DFT results

Crystal  Symmetry  Case  Theory  Remark  Heat of formation [eV/atom]
YScN2 (yttrium scandium nitride)  C2/m  -  DFT-PBEsol  -  -1.9
Y2FeC2  C2/m  -  MS-PBEl  doubtful: it includes the strain energy of another functional's geometry  -0.3
IrSi4O10  P4/ncc  -  r²SCAN+rVV10  -  -2.4
CdSnZn2Te4  I-4  -  DFT-HSE06  -  -0.4
Y3TiCo8 intermetallic  R3m  -  OFR2  doubtful: it includes the strain energy of another functional's geometry  -0.2
AlZn2SbO6  R3  -  RPA@r²SCAN  doubtful: it includes the strain energy of another functional's geometry  -2.1
Sn3Ge  I-42d  -  DFT-HSE06  -  0.2
FeIn2SnO6  R-3  spins ferromagnetic  DFT-PBEsol  -  -1.4
AgCu5 intermetallic  P-3m1  -  DFT-PBEsol  -  0.1
Mn5Co intermetallic  P-62m  -  r²SCAN+rVV10  -  0.4
Au4NiCd intermetallic  P4/mmm  -  DFT (LDA)  -  0.0
AlGa3S4I4  Cm  -  PET-OMAD-S+D3(BJ) (machine-learned potential)  doubtful: it relaxed to a cell whose proportions differ from the given one's by over 8%  -0.9
ScSeF  Pmmn  -  vdW-DF  doubtful: it includes the strain energy of another functional's geometry  -2.9
MgTiN2 (magnesium titanium nitride)  P3m1  -  r²SCAN+rVV10  doubtful: it includes the strain energy of another functional's geometry  -1.5
Sr2Ge3Se8  C2/m  -  LAK  doubtful: it includes the strain energy of another functional's geometry  -0.6
Zr2CoSi3 (zirconium cobalt silicide)  P63/mmc  -  DFT-r2SCAN  -  -0.7
CaBeAsH  P3m1  -  PBEsol+D3(BJ)  -  -0.8
ScAu4As2  P42/mnm  -  optPBE-vdW  -  -0.1
Sc3In3SnSe8 (scandium indium tin selenide)  R-3m  -  DFT-PBEsol  -  -1.0
TiCoAl2 intermetallic  P4/mmm  -  RPA@r²SCAN  -  -0.4
Ca3MgSi6  Pm  -  MACE-MPA-0 (machine-learned potential)  doubtful: it relaxed to a cell whose proportions differ from the given one's by over 8%  -0.1
HfSeTe  I212121  -  DFT-r2SCAN  -  -0.9
AuCu5 intermetallic  P-62m  -  MS2  doubtful: it includes the strain energy of another functional's geometry  0.0
V4MnIr5 intermetallic  P4/mmm  -  TPSS  doubtful  -0.4